DFT results

transition state (TS) of HCl(g) + Si(OCH3)(OSiH3)3(g) → CH3OH(g) + SiCl(OSiH3)3(g), singlet path; second reactant: a molecular model of a methoxy group; surface modeled: silica by ωB97X-D3(BJ) => breaking H–Cl bond length 2.09 Å, Mayer bond order of the breaking H–Cl bond 0.12, breaking Si–O bond length 1.87 Å, Mayer bond order of the breaking Si–O bond 0.70, d(H–O) of the forming bond 0.98 Å, Mayer bond order of the developing hydrogen–oxygen bond 0.86
cubic strontium titanate, P on the Ti site (P_Ti) by DD-RSH-CAM (remark: this method missed its lab check) => (−/+) level relative to the valence band maximum 4.12 eV, (−/+) level's depth below the conduction band minimum 0.15 eV
IrTe2 (space group C2), r2SCAN structure, axes b < a < c by r2SCAN (remark: without dispersion, so weakly bound layers or chains may lie too far apart) => resistivity-mean free path product ρλ in the constant-λ approximation (from the orientationally averaged conductivity) 35.7 ×10⁻¹⁶ Ω m²
gaseous methanethiol (MeSH), C atom (bonded to 3 H and S), single molecule in vacuum by r²SCAN on r²SCAN+rVV10 geometries => ground-state Bader charge of C -0.08 e, q_Bader(C) with the core hole (hole charge included) -1.11 e
Al/Sc-terminated Al3Sc(111) with one outermost Al atom replaced by B, off-site relaxation of B by BEEF-vdW on rescaled rev-vdW-DF2 geometries (remark: the same calculation in rev-vdW-DF2 missed its lab check on pure metals) => substitutional incorporation energy (B source: gaseous BH3 minus 3/2 H2, Al sink: crystalline Al) 0.88 eV, E_seg (vs. equivalent site 4.9 Å deep, negative when this site is preferred) -0.34 eV
(CH3)2NH adsorbed on the clean Mo(110) surface, molecular adsorption, coverage 0.89 nm⁻² by r²SCAN+rVV10 (remark: this method missed its lab check) => E_ads (negative for stable adsorption) -1.45 eV
ion-pair process e⁻ + CF3SF5 → [SF5]⁻ + [CF3]⁺ + e⁻ (gas phase), parent molecule: trifluoromethylsulfur pentafluoride by r²SCAN-D4//ωB97X-D3(BJ) (remark: not checked against measurements) => thermodynamic threshold (T = 0 K) 7.71 eV
Ru(Me-amd)(CO) adsorbed on Al-terminated RuAl(100), Me-amd: N,N'-dimethylacetamidinate by rev-vdW-DF2 => minimum adsorbate–surface Ru–Al distance 2.36 Å, d_min(Ru_ads-Ru_surf) 3.12 Å, minimum adsorbate–surface N–Al distance 1.96 Å, minimum adsorbate–surface C–Al distance 2.54 Å, minimum adsorbate–surface O–Al distance 2.00 Å, longest Ru–N bond in the adsorbed species 2.36 Å
individual Pt atom on the (111) surface of Al, prior to any reaction with the substrate by PBEsol (remark: the same calculation in r2SCAN+rVV10 missed its lab check; the program warned about an electronic state) => energy required to remove the adatom from the surface to vacuum as a free atom 6.73 eV
In in place of one Al atom 2.2 Å below the Al/Rh-terminated RhAl(110) surface by RPBE on rescaled rev-vdW-DF2 geometries (remark: the same calculation in rev-vdW-DF2 missed its lab check on pure metals) => substitutional incorporation energy (In source: gaseous InH3 minus 3/2 H2, Al sink: crystalline Al) 0.29 eV, E_seg (vs. equivalent site 4.3 Å deep, negative when this site is preferred) -0.02 eV
clean Cu(111), reaction C11H19O2* + H2O → Hthd + OH* at a full inhibitor layer of 2,2,6,6-tetramethyl-3,5-heptanedione (enol) (bound by Hthd → C11H19O2* + ½ H2; 1.3 per nm²), lateral cell area: 1.48 nm² by optB88-vdW//r²SCAN+rVV10 (remark: r2SCAN+rVV10 missed its lab check on layers' densities and losses) => apparent activation energy relative to the separated reactants -0.38 eV, adsorbed-product state energy with respect to the isolated reactants -0.41 eV, reaction energy including product desorption, relative to the separated reactants 0.68 eV, desorption energy of the gaseous by-product 1.09 eV
amorphous indium gallium zinc oxide with an atomic ratio of In:Ga:Zn = 2:2:1, In atom (bonded to 6 O; 2.81 Å from the defect) at interstitial H (charge +1; as a hydroxyl; nearest metals Ga at 2.5 Å, Zn at 2.6 Å, In at 2.8 Å, In at 2.8 Å and In at 3.0 Å) by LAK on r²SCAN geometries (remark: such values missed their lab check, which had only other elements; a learned potential made the glass) => ¹¹⁵In quadrupolar coupling constant C_Q -268 MHz
TiSi2 (space group Fddd), Rh on Si's site, rich limits set by the pure elements or spontaneous vacancies, ignoring other compounds by PBEsol on r²SCAN geometries (remark: not checked against measurements) => defect formation energy of dissolved Rh, Ti-rich chemical potentials, bulk Rh reference 0.14 eV, defect formation energy of dissolved Rh, Si-rich chemical potentials, bulk Rh reference 1.14 eV
Si3Ge:In (P-4m2, [In] = 3.8×10²⁰ cm⁻³, 1.04% of Si sites), ordered alloy, periodic array of neutral dopants, site beside 2 Si and 2 Ge, at the undoped r2SCAN lattice, site symmetry mm2, no spin-orbit coupling by LAK on r²SCAN geometries (remark: not checked against measurements; another form is close in energy, and other methods may prefer it) => no. of itinerant holes per dopant atom 1
amorphous indium gallium zinc oxide with an atomic ratio of In:Ga:Zn = 3:2:1, Ga atom (bonded to 5 O; 3.46 Å from the defect) at an O vacancy holding one H (charge -1; as H on metal; the missing O was bonded to 2 In and 2 Ga; nearest metals In at 2.0 Å, In at 2.3 Å, Ga at 2.3 Å, Ga at 2.3 Å and In at 2.9 Å) by r2SCAN (remark: not checked against measurements; a learned potential made the glass; it may ionize in a larger cell; metals trap two of the electrons, and in HSE06 such forms are almost never as stable as charge +1; without the cell's charged background, about 0.2 eV higher per unit of positive charge; with the core hole its sign may differ) => ΔEB(Ga 1s, initial state) with respect to the pristine-film Ga average -0.25 eV, Ga 1s binding energy shift without final-state effects, relative to the same atom in the absence of the defect -0.07 eV
clean Ru(0001), reaction Ru(EtCp)2 → C14H17Ru* + H* (by C-H scission; Ru(EtCp)2 = bis(ethylcyclopentadienyl)ruthenium) at a full inhibitor layer of ethanol (bound by EtOH → C2H5O* + ½ H2; 5.7 per nm²), lateral cell area: 1.57 nm² by r²SCAN+rVV10 (remark: the inhibitors move aside, over an unknown barrier) => Bader net atomic charge of the reacting Ru at the saddle point 0.11 e, Bader net atomic charge of the reacting C at the saddle point -0.18 e, Bader net atomic charge of the reacting H at the saddle point -0.05 e
vacancy–substitutional complex V_Te–Mn_Mo in a freestanding 2H-MoTe2 sheet by HSE06 (remark: the spin is unsure; may be a broken-symmetry spin state; such sites, shapes and spins missed their lab check) => net spin polarization N_↑ − N_↓ in the +1 charge state 0.0 μ_B, net spin polarization N_↑ − N_↓ in the 0 charge state 1 μ_B, net spin polarization N_↑ − N_↓ in the -2 charge state 5 μ_B
perfect crystal of C11b WSi2, 0 K tensile loading normal to (101), laterally clamped and unsheared, slip excluded by the minimal cell, tension-positive convention by PBEsol (remark: not fully relaxed) => normal stress σ at a strain of 33% 26.4 GPa
niobium trialuminide (space group I4/mmm), random vacancies on the Al sublattice, D0₂₂ structure, 12.0 defects per 100 lattice sites, i.e. 16% of the Al sublattice by LDA on PBEsol geometries (remark: the lattice partly rebuilt itself on relaxing; a cell changed shape, which a film might not allow; not fully relaxed) => electronic density of states at the Fermi energy, N(EF) 0.51 states/(eV atom)
isolated Na⁰–Si⁰ atom pair, lowest electronic state found, relative to the separated-atom limit by scalar-relativistic ωB97M-V (remark: not checked against measurements) => pair potential V(r) at r = 2.4 Å -1.100 eV
hydroxylated (101) face of α-cristobalite (SiO2) bearing 4.9 Q³ silanols per nm², etch step (*O)3SiBr + HF(g) + H2O(g) → (*O)3SiF + HBr(g) + H2O(g) (HF replacing Br, with H2O as the proton's relay), periodic slab with a lateral area of 1.63 nm² by r²SCAN+rVV10 => dipole moment change Δμz per cell (z pointing out of the surface, after minus before the step, any volatile product removed) 0.07 e Å
hafnium oxide (space group Pca2_1), H on the O site (H_O), at the 4a Wyckoff position with 4 Hf + 3 O neighbours, average distance 2.33 Å by G0W0 from r²SCAN + r²SCAN relaxation energies (remark: the carriers may be the host's own; the host's gap may be too narrow; the carriers probably lie mostly on the host's atoms; not converged with the cell's size; not checked against measurements) => (−/+) level relative to the valence band maximum 5.17 eV
AcBbA BcCaB-stacked bilayer In2S3 (α-In2Se3 structure) with the tetrahedral sides facing each other, stacking written from the bottom layer up, anion sites capitalized, field D/ε0 applied normal to the layers, positive toward the top, no relaxation in the field by LDA (remark: not checked against measurements) => out-of-plane electronic polarizability per unit area divided by ε_0 (slope of potential step vs. field) 15.65 Å
amorphous ternary oxide containing indium and zinc in a mole ratio of 1 to 5, H atom (neighbours Zn at 1.74 Å (which has 4 O), Zn at 2.23 Å (4 O); nearest O at 2.25 and 2.30 Å) with the most spin in its sphere at interstitial H (charge 0; as H on metal; nearest metals Zn at 1.7 Å, Zn at 2.2 Å, Zn at 2.6 Å, In at 2.6 Å and Zn at 2.6 Å) by HSE06 on r²SCAN geometries (remark: a learned potential made the glass; this form is never the stable one in HSE06) => isotropic hyperfine constant A_iso of ¹H 991 MHz, A_min(¹H) (hyperfine principal value of smallest magnitude) 990 MHz, principal ¹H hyperfine coupling constant of intermediate magnitude 991 MHz, ¹H hyperfine coupling tensor principal component (largest in magnitude) 993 MHz
the reaction cyclo[CH2CH2CH2CH2CH2CH2CH2CH2]* → cyclo[CH2CH2CH2CH2CH2CH2CH2CH]* + H* on Al-terminated θ-CuAl2(001) by RPBE//rev-vdW-DF2 (remark: not checked against measurements) => energy change of the surface reaction, each species adsorbed on its own 0.50 eV
wurtzite BeO (space group P63mc), Si on Be's site, charge +2, no free-carrier scattering, averaged over directions by HSE06 (partly with r²SCAN force constants) + T-matrix and Boltzmann transport (remark: the same calculation in r2SCAN missed its lab check on dopants that give free carriers; the defect's scattering is probably a little low) => κL at 300 K with 1 × 10¹⁷ defects/cm³ 382 W/(m K), κph (T = 300 K, n_def = 1 × 10¹⁸ cm⁻³) 378 W/(m K), κ_lat(300 K) at a defect concentration of 1×10¹⁹ cm⁻³ 341 W/(m K), phonon thermal conductivity at 300 K and a defect density of 1 × 10²⁰ cm⁻³ 203 W/(m K), lattice thermal conductivity at 300 K for a defect concentration of 1 × 10²¹ cm⁻³ 81.7 W/(m K)
am-Ga2O3, O atom (bonded to 3 Ga at 1.84 to 1.90 Å) (the higher in coupling of 2 such), defect-free, melt-quenched sample 1 by HSE06 on r²SCAN geometries (remark: such values missed their lab check; a learned potential made the glass) => ¹⁷O C_Q 5.52 MHz
bcc Mo(110) / 3 atomic planes of N-terminated rock-salt TiN(111) / bcc W(110) junction, from bottom to top, 10:9:10 cell coincidence, strain no more than 1.1%, close-packed rows aligned by r2SCAN (remark: an idealized interface) => interplanar separation across the TiN/upper W interface 1.27 Å, nearest-neighbour N–W spacing (minimum) between the TiN and the overlying W 2.07 Å, nearest-neighbour Ti–W spacing (minimum) between the TiN and the overlying W 2.86 Å
a-InGaZnO4 cooled at a rate of 270 × 10¹² K/s, In atom (bonded to 6 O; to 5 O without the defect; 2.63 Å from the defect) at interstitial H (charge -1; as a hydroxyl; nearest metals Zn at 2.6 Å, In at 2.6 Å, In at 2.7 Å, Ga at 3.0 Å and In at 3.4 Å) by r2SCAN (remark: not checked against measurements; a learned potential made the glass; metals trap two of the electrons, and in HSE06 such forms are almost never as stable as charge +1; without the cell's charged background, about 0.2 eV higher per unit of positive charge; with the core hole its sign may differ) => ΔEB(In 1s, initial state) with respect to the pristine-film In average -0.41 eV, In 1s binding energy shift without final-state effects, relative to the same atom in the absence of the defect -0.30 eV
corundum (alumina), Nb on the Al site (Nb_Al), q = +2 by PBEsol (partly with r²SCAN force constants) + T-matrix (remark: not checked against measurements; the defect's scattering is probably a little low; a weak resonance can come from the cell's size) => resonant frequency of phonon–defect scattering 4.2 THz
second intermediate in the aqueous cleavage of the Ge-O bond of Ge(OH)3-OH by HCl, 3 further explicit waters, etchant at 1 mol/L, its parts already together, associative path; at this point: adduct by B3LYP-D4/C-PCM => distance between the central Ge and the leaving O 1.960 Å, new Ge–Cl bond length 2.360 Å, new bond–leaving group bond angle 178 deg
hydroxylated MgO(111), with 13.1 bridging OH per nm², band of the symmetric C-H stretch of CH3 bonded to Si (3 modes per cell) at the reacting site after the step O-H* + SiMe3(NMe2) → O-SiMe3* + HNMe2, lateral cell size 0.9 nm² by PBEsol (remark: the product may have lower forms) => mean internuclear distance r of the bonds taking part in the stretch 1.105 Å